Calculations on ordered Ti₀.₅Hf₀.₅S₀.₅Se₁.₅ in P3m1, no. 156 (P = 1.5 GPa) with r²SCAN+rVV10 yield a lattice constant a of 3.599 Å, a lattice constant c of 11.81 Å, a density of 6.208 g/cm³, a mean distance to the nearest neighbour of 2.559 Å, a shortest distance from Se to its first shell of neighbours of 2.557 Å and a longest distance from Se to its first shell of neighbours of 2.645 Å.
Calculations on hexagonal Ti₃Sn with r²SCAN+SOC yield a density of states within about 0.2 eV of the Fermi level of 1.027 states/eV per atom.